Simulation summary

zinc blende AlP, Zn_Al, [defect] = 1×10²⁰ cm⁻³, q = -1, ignoring scattering from mobile carriers
functional: HSE06 (partly with r2SCAN force constants) + T-matrix and Boltzmann transport
remark: the same calculation in r2SCAN missed its lab check on dopants that give free carriers; the defect's scattering is probably a little low
avg. phonon-defect scattering rate (ΔIFC only, f = 1 THz): 0.0087 ns⁻¹
avg. phonon-defect scattering rate (ΔIFC only, f = 1.5 THz): 0.046 ns⁻¹
avg. phonon-defect scattering rate (ΔIFC only, f = 2 THz): 0.17 ns⁻¹
avg. phonon-defect scattering rate (ΔIFC only, f = 3 THz): 3.0 ns⁻¹
avg. phonon-defect scattering rate (ΔIFC only, f = 4 THz): 27 ns⁻¹
avg. phonon-defect scattering rate (ΔIFC only, f = 6 THz): 31 ns⁻¹

Pt adatom on bare GaN(10-10)
functional: transition-state theory on r2SCAN+rVV10
remark: this method missed its lab check on barriers
hop frequency per pathway in the easiest direction at 25 °C: 0.0063 s⁻¹
hop frequency per pathway in the easiest direction at 100 °C: 5.6 s⁻¹
hop frequency per pathway in the easiest direction at 250 °C: 13000 s⁻¹
hop frequency per pathway in the easiest direction at 400 °C: 930000 s⁻¹

Cl substituting for Mo at the coincidence interface of tetragonal MoSi2(110) with Ti(0001), one solute atom per 0.71 nm², matched at 4:9 surface cells, rotated by 0.1°, Ti strained by 2.8% and 2.5%
functional: RPBE
remark: the same calculation in r2SCAN missed its lab check; an idealized interface, with no sites tried inside the Ti; the conductor would break within itself first
Rice-Wang ΔW_sep per solute, solute retained on the cleaved MoSi2 surface (< 0 embrittling): -2.45 eV

neutral Ti atom interacting with a neutral Cs atom in vacuum, screened-to-unscreened ratio of the internuclear potential, for the lowest state found
functional: scalar-relativistic r2SCAN
remark: not checked against measurements; r2SCAN's free Ti atom has a configuration that isn't the lowest in CCSD(T)
interatomic screening function at 1 Å separation: 0.0105
interatomic screening function at 1.1 Å separation: 0.00772
interatomic screening function at 1.2 Å separation: 0.00572
interatomic screening function at 1.3 Å separation: 0.00425
interatomic screening function at 1.4 Å separation: 0.00318
interatomic screening function at 1.5 Å separation: 0.00237

amorphous-phase InGaZnO4, O atom (bonded to 3 In and 1 Ga; 2.86 Å from the defect) at interstitial H (charge +1; as a hydroxyl; nearest metals Ga at 2.5 Å, Zn at 2.5 Å, Zn at 2.7 Å, Ga at 2.8 Å and Ga at 3.0 Å)
functional: LAK on r2SCAN geometries
remark: such values missed their lab check; a learned potential made the glass; includes a lasting rearrangement of the glass
¹⁷O C_Q: 1.48 MHz

O⁻ formation from gas-phase IrO2H⁻ by neutral loss of Ir(O)H
functional: ωB97M-V//ωB97X-D3(BJ)
remark: not checked against measurements; unsure, as CCSD(T) disagrees
fragmentation energy at 0 K: 6.21 eV

bare CoSi2(111), ending in a Si-Co-Si trilayer, I atom (bonded to Si) of intact adsorbed SiH2I2, coverage 0.91 per nm²
functional: r2SCAN ΔSCF on r2SCAN+rVV10 geometries
remark: its lab check passed, but had no case like this; at best metastable, as a reacted form is lower
Fermi-referenced I 3d5/2 XPS binding energy calibrated to a single measured peak: 620.37 eV

bare (001) surface of C54-TiSi2, surface Ti atom (bonded to 8 Si, and to S of the adsorbate; level with the adsorbate-free surface's top heavy atom) beside intact adsorbed H2S, surface coverage 0.64 nm⁻²
functional: r2SCAN on r2SCAN+rVV10 geometries
remark: the thin slab distorts; the surface is metastable, as it has a lower form; at best metastable, as a reacted form is lower
Bader effective charge of titanium in the ground state: 1.27 e
Bader charge on Ti in the core-hole state, including the charge of the hole: 0.86 e

a-InGaZnO (In:Ga:Zn = 1:1:2), 11 O atoms (those within 4 Å of the defect) at an O vacancy (charge 0; the missing O was bonded to 2 Ga and 1 Zn; nearest metals Ga at 1.5 Å, Ga at 1.8 Å, Ga at 3.2 Å, Zn at 3.3 Å and Zn at 3.4 Å)
functional: DFT (r2SCAN)
remark: not checked against measurements; a learned potential made the glass; includes a lasting rearrangement of the glass
mean O 1s ΔBE (initial state, same atoms, defective minus defect-free): 0.01 eV

surface reaction cyclo[CH2CH2CH2CH2CH]* → cyclo[CH2CH2CH2CHCH]* + H* over the Si-terminated (110) plane of Mo3Si
functional: harmonic transition-state theory on rev-vdW-DF2
remark: this method missed its lab check on barriers
log10 of the forward rate coefficient in s⁻¹ at 200 °C: 2.5
log10 of the forward rate coefficient in s⁻¹ at 300 °C: 4.3
log10 of the forward rate coefficient in s⁻¹ at 400 °C: 5.6
log10 of the backward rate constant in site⁻¹ s⁻¹ at 300 °C and unit coverages: 9.6

an O vacancy in amorphous In-Ga oxide (In:Ga = 1:1), 180-atom sample no. 4
functional: HISS
remark: a learned potential made the glass; not checked against measurements; corrected for the glass's own relaxation
long-range migration barrier from the lowest-energy site, charge state +2: 2.10 eV

O2 adspecies on the Al termination of RuAl(100)
functional: detailed balance with unit sticking on r2SCAN+rVV10//rev-vdW-DF2
remark: the same calculation in rev-vdW-DF2 missed its lab check on binding energies
log10 of the rate constant for desorption in s⁻¹ at 200 °C: -17.4
log10 of the rate constant for desorption in s⁻¹ at 300 °C: -11.6
log10 of the rate constant for desorption in s⁻¹ at 400 °C: -7.6

bare monoclinic HfO2(-111), one impact of a neutral 25 eV Ne atom, incident along the normal, aimed at a point 0.1 Å from the highest Hf atom, on a line that passes 1.69 Å from O at the top and 0.10 Å from Hf 0.9 Å below the top, slab at 0 K, at the moment of the greatest force on the projectile
functional: r2SCAN molecular dynamics
remark: one trajectory, not a mean
instantaneous force on the projectile: 97.0 eV/Å
projectile distance to the closest hafnium atom: 1.31 angstrom
height of the topmost host atom minus that of the projectile: -0.38 angstrom
Ek(projectile): 0.24 eV

an O vacancy with added NH near the interface of amorphous SiO2 on amorphous InGaZnO4 (model 2), 1.7 Å into the amorphous SiO2 from interface 1
functional: hybrid DFT (HSE06)
remark: one site in one model; this method missed its lab check
thermodynamic transition level ε(+2/0) relative to the valence band maximum of amorphous InGaZnO4: 0.72 eV

a free-standing (011) film of 8 cation layers cut from monoclinic (P21/c) ZrO2, with 3 HCl taken up on each face per 38 Å² cell
functional: r2SCAN+rVV10
remark: not checked against measurements
mean Bader charge of the cations in cation layer 1, counted inward from the surface and averaged over the two faces: 2.63 e
mean Bader charge of the cations in cation layer 2, counted inward from the surface and averaged over the two faces: 2.65 e
mean Bader charge of the cations in cation layer 3, counted inward from the surface and averaged over the two faces: 2.67 e
mean Bader charge of the cations in cation layer 4, counted inward from the surface and averaged over the two faces: 2.67 e

wurtzite GaN containing 16.7 at.% boron relative to total cations, fully relaxed, single Ga40B8N48 SQS
functional: DFT (PBEsol)
remark: not checked against measurements
static dielectric constant perpendicular to c at fixed strain: 10.34
static dielectric tensor component ε33 at fixed strain: 12.87

pristine W(110) compared with an amorphous Si3N4 surface carrying 4.3 NH2 and 4.3 NH groups per nm², initial uptake of MoF6 after the inhibitor 3-hexyne (100 Pa; a full layer wherever it stays), precursor pressure of 10 Pa
functional: transition-state theory on r2SCAN+rVV10 (no better than guessing on published processes)
remark: this method missed its lab check on sticking probabilities; first steps on ideal surfaces, not a film's selectivity; one patch of a glass that a learned potential made; the limits are for a further step that takes 1 s or no time; the slab has a lower form; this approach missed its lab check on selectivity; uptake on W(110) is rough
lower bound on log10 of the ratio of uptake rates, W(110) to Si3N4, at 250 °C: -3.0
lower bound on log10 of the ratio of uptake rates, W(110) to Si3N4, at 400 °C: -5.2
lower bound on log10 of the ratio of uptake rates, W(110) to Si3N4, at 550 °C: -6.4
upper limit of the common logarithm of the uptake rate on W(110) divided by that on Si3N4, 250 °C: 0.2
upper limit of the common logarithm of the uptake rate on W(110) divided by that on Si3N4, 400 °C: 1.0
upper limit of the common logarithm of the uptake rate on W(110) divided by that on Si3N4, 550 °C: 1.7

diamond cubic Si, In_Si–O_i center, charge 0, spin 1/2, about Cs symmetry, nucleus: Si with 3 Si at 2.32 to 2.35 Å and 1 In at 2.53 Å, 3.79 Å from the atom with the most spin
functional: DD-PBE0 on HSE06 geometries
remark: the isotropic part lacks core polarization
²⁹Si isotropic hyperfine coupling constant: -39.0 MHz
anisotropic part b of the silicon-29 hyperfine interaction (where A∥ = a + 2b): -15.1 MHz

gaseous NiH(acac), name: (acetylacetonato)hydridonickel
functional: B2GP-PLYP-D3(BJ)//ωB97X-D3(BJ)
remark: not checked against measurements
vertical ionization energy: 8.91 eV
EA_v: 1.33 eV
EA (adiabatic): 1.74 eV
vertical photodetachment energy of the anion: 1.94 eV

gas-phase dissociative ionization e⁻ + Rh(MeCp)(CO)2 → Rh(MeCp)(CO) + CO⁺ + 2 e⁻
functional: ωB97M-V//ωB97X-D3(BJ)
remark: not checked against measurements; a ground state's spin is unsure
thermochemical threshold at 0 K: 16.31 eV

ZrO2:Ca (Pca2₁, 3.12% cation-site substitution, 1.56% of O sites vacant for charge balance), ε = +3% (biaxial), (001) film, Zr31CaO63 SQS supercell, uniform P reversal, oxygen moving across the cation planes via a Pbcm structure
functional: r2SCAN+rVV10
volume per cation site at the transition state: 34.24 Å^3
calculated Eg (at the transition state): 3.20 eV

gas-phase reaction Ir(acac)3 + H2O → Ir(OH)(acac)2 + Hacac, acac: acetylacetonato
functional: PBE0-D3(BJ)
remark: not checked against measurements
heat of reaction at 298 K (ΔH, negative if exothermic): 168.7 kJ/mol
reaction entropy at a temperature of 298 K and a pressure of 1 bar: 75 J/(mol K)

gas-phase dissociation SnCl2(py)⁻ → SnCl(py) + Cl⁻, py: pyridine
functional: ωB97M-V//ωB97X-D3(BJ)
remark: not checked against measurements
fragmentation energy at 0 K: 1.56 eV

bare ruthenium(0001), reaction Ru(acac)2(CO)2 → C12H13O6Ru* + H* (by C-H scission; Ru(acac)2(CO)2 = bis(acetylacetonato)dicarbonylruthenium), lateral cell area: 1.57 nm²
functional: rev-vdW-DF2//r2SCAN+rVV10
remark: not checked against measurements
ΔE_rxn (separated reactants → adsorbed products, surface annealed): -3.51 eV